[HSE06-D3(BJ)//r2SCAN+rVV10] Si(100)-(2×1), with one F on each dimer atom, etch step (*Si)2(*SiF)SiF + F2(g) → (*Si)2SiF2 + *SiF2 (F2 breaking the Si-Si dimer bond; biaxially strained by +2%), 1.23 nm² cell (remark: its k-points omit Γ, so the gap may be too wide): calculated E_gap (thin slab, incl. surface states, before reaction) = 1.85 eV, E_HOMO (slab, before reaction, vs. vacuum) = -7.24 eV, lowest unoccupied level of the slab relative to the vacuum level before reaction = -5.39 eV, calculated E_LUMO − E_HOMO of the reacted thin slab (surface states counted, any gas product removed) = 1.89 eV, highest occupied energy level of the slab relative to vacuum after the reaction step and removal of any gaseous product = -7.20 eV, E_LUMO − E_vac of the slab (after the step, any gaseous product desorbed) = -5.31 eV
[rev-vdW-DF2//r2SCAN+rVV10] TiN(100) (clean surface), reaction HCOOH → CHO2* + H* (by C-H scission, on the surface's metal atoms), 1.16 nm² periodic slab model (remark: r2SCAN+rVV10 missed its lab check on barriers): activation energy E_a referenced to the adsorbed state = 1.20 eV, apparent activation energy relative to the separated reactants = 0.20 eV
[HISS] near-interface Ga dangling bond backed by three N, SiO2 on the polar faces of Al0.25Ga0.75N, 0.5 Å inside Al0.25Ga0.75N from interface 1, where its (0001) metal face meets SiO2 (remark: one site in one model; shallow levels aren't counted): q(E_F = E_VBM), Al0.25Ga0.75N = 1 e, q(E_F = E_CBM), Al0.25Ga0.75N = -1 e
[r2SCAN meta-GGA] TiSi2 [Fddd], C54 structure, axes b < a < c, in biaxial tension in (010), equal strains in the plane, free along its normal: separation of the titanium–silicon neighbours most extended by the load when biaxially strained by 0% = 2.778 Å, separation of the titanium–silicon neighbours most extended by the load when biaxially strained by 0.8% = 2.804 Å, separation of the titanium–silicon neighbours most extended by the load when biaxially strained by 2% = 2.845 Å, separation of the titanium–silicon neighbours most extended by the load when biaxially strained by 4% = 2.917 Å, separation of the titanium–silicon neighbours most extended by the load when biaxially strained by 6% = 2.998 Å, separation of the titanium–silicon neighbours most extended by the load when biaxially strained by 8% = 3.094 Å
[rev-vdW-DF2//r2SCAN+rVV10] bare amorphous HfO2, HfCl4 adsorbed on a full inhibitor layer of (dimethylamino)trimethylsilane (bound by SiMe3(NMe2) → SiC3H9* + C2H6N*; 0.8 per nm²), 1.19 nm² cell (remark: not checked against measurements; one patch of a glass that a learned potential made): molecular adsorption energy (negative if bound) = -2.61 eV
[HSE06 hybrid DFT] 4H-SiC, Re_Si defect, at the 2b Wyckoff position with 4 C nearest neighbours, average distance 1.89 Å (remark: spin-orbit coupling matters here, and is left out; less sure for a partly filled d or f shell; the host's gap may be too narrow): trap level E_t − E_v (+/0) = 1.93 eV, donor ionization energy (+/0) = 1.21 eV, acceptor ionization energy (0/-) = 2.61 eV, trap depth E_c − E_t (0/-) = 0.53 eV
[r2SCAN meta-GGA] oxygen interstitial in an amorphous Al2O3 capacitor stack with Pt(111) electrodes, N = 9.9×10¹³ cm⁻², 1.2 Å from the electrode's outermost plane at interface 1 (remark: one site in one model): number of electrons transferred from the defect to the electrode (Bader) = -1.02, shortest interatomic distance from the O atom to a bonded neighbor, Al = 1.88 Å, Q_Bader(O) = -1.09 e
[B2GP-PLYP-D3(BJ)//ωB97X-D3(BJ)] gaseous NbO(NH2)⁻, quartet, anion of: amidooxoniobium (remark: the doublet is spin-contaminated, so the true gap may differ much; a ground state's spin is unsure): electronic spin-state splitting E_doublet − E_quartet = 0.07 eV
[ωB97M-V without VV10//ωB97X-D3(BJ)] gaseous GeHF, name: fluorogermylene: permanent electric dipole moment = 2.08 D
[ωB97M-V//ωB97X-D3(BJ)] the gas-phase dissociative ionization e⁻ + SnCl3(OtBu) → SnCl2(OtBu)⁺ + Cl + 2 e⁻ (remark: not checked against measurements): thermodynamic threshold (T = 0 K) = 11.63 eV
[RPBE//r2SCAN+rVV10] hydroxylated α-Al2O3(0001), with 15.3 bridging OH per nm², reaction O-H* + BCl3 → O-BCl2* + HCl (first ligand exchange), 1.37 nm² cell (remark: not checked against measurements; other bonds change too): reaction energy ΔE, separated reactants → separated products = -0.13 eV, ΔE_rxn from the separated reactants to the adsorbed products, prior to desorption = -0.30 eV, energy of desorption of the gaseous product = 0.16 eV
[transition-state theory on r2SCAN+rVV10] amorphous SiO2 with 4.1 OH per nm², W(CO)6 adsorbed, 1.45 nm² cell, gas at 10 Pa (remark: not checked against measurements; one patch of a glass that a learned potential made; the slab has a lower form): log10 of the equilibrium fractional coverage of the molecular (non-dissociated) precursor state at 250 °C, ignoring its reactions = -7.3
[harmonic transition-state theory on rev-vdW-DF2] MoO2Cl2* + Si* → MoO2Cl* + SiCl* on Mo(111) (remark: this method missed its lab check on barriers; a lower minimum than the products' lies just after the saddle): lg(k_rev/s⁻¹) at 300 °C, site-normalised, unit coverages = 13.1
[HSE06 hybrid DFT] alpha-GaN, Cu_Ga defect, charge +1, spin 3/2, about C3v symmetry, nucleus: Ga with 4 N at 1.93 to 1.97 Å, 3.2 Å from the atom with the most spin, mean of 9 alike (remark: the isotropic part lacks core polarization): smallest-magnitude principal value of the ⁶⁹Ga hyperfine tensor = -20.3 MHz, intermediate-magnitude principal value of the ⁶⁹Ga hyperfine tensor = -23.5 MHz, ⁶⁹Ga A-tensor eigenvalue of largest magnitude = -24.4 MHz
[ωB97M-V/C-PCM//B3LYP-D4 with no outer waters] aqueous equilibrium [Cu(H2O)6]²⁺ + C2H4O7P2⁴⁻ ⇌ [Cu(C2H5O7P2)(OH)(H2O)2]²⁻ + 3 H2O, ligand, in any protonation state: 1-hydroxyethane-1,1-diphosphonate (remark: the same calculation in ωB97M-V/SMD missed its lab check): log K for binding at 25 °C = 52.0
[ωB97M-V//ωB97X-D3(BJ)] gaseous InMe2(iPr), name: isopropyldimethylindium: contribution of carbon 2p atomic orbitals to the molecular orbital that loses an electron on vertical ionization = 67 %, contribution of hydrogen 1s atomic orbitals to the molecular orbital that loses an electron on vertical ionization = 14 %, contribution of indium 5p atomic orbitals to the molecular orbital that loses an electron on vertical ionization = 11 %, root-mean-square radius of the orbital emptied on vertical ionisation = 2.1 Å